First-principles data

## SnCdSe2 (space group P4/mmm), In substituting for Cd, 1 in 8
DFT-PBEsol results
DOS within ~0.4 eV of EF: 0.207 states/eV per atom